Simulation summary

With DFT (PBEsol), we obtain for monoclinic MgV2O6 (magnesium vanadium oxide) [C2/m] (8 GPa) a hole effective mass (harmonic mean over directions) of 1.798 m₀.